First-principles data

| crystal | symmetry | method | V/N [Å³ per atom] |
|---|---|---|---|
| SrAgO2 | C2/m | HSE06 hybrid DFT | 16 |